Computed values

Compound	Symmetry	Method	Remark	Magnetic moment [μB/atom]
VW₈In	R3m	r²SCAN	the magnetic order is undecided	0.0
NiZn4	Im-3m	r²SCAN	-	0.0
CaPd3Se4	Pm-3n	r²SCAN	-	0.0
RhTiVO₆	P-42₁m	r²SCAN	-	0.0
MgNiH₃	Pm-3m	r²SCAN	-	0.0
Na₇O₃(OH)	R3m	r2SCAN+rVV10	-	0.0
Nb₇Pb₂C₆	P-3m1	r²SCAN	-	0.0
ordered Mg₀.₂Hg₀.₈Te	I-4m2	r2SCAN+rVV10	-	0.0